First-principles data

Q: What does SevenNet-l3i5 (machine-learned potential) give for triclinic Li2Sc2Ti3RuO12 (space group P1) (remark: doubtful: the cell and its end members may not have kept one structure)?
A: The mixing enthalpy with respect to Pmc21 LiScTi2O6 and Pmc21 LiScRu2O6 is 14.49 meV per atom.

Q: What does PBEsol give for monoclinic LiScTiRuO6 (space group P2_1) (remark: doubtful: the cell and its end members may not have kept one structure)?
A: The mixing enthalpy with respect to Pmc21 LiScTi2O6 and Pmc21 LiScRu2O6 is 30.13 meV per atom.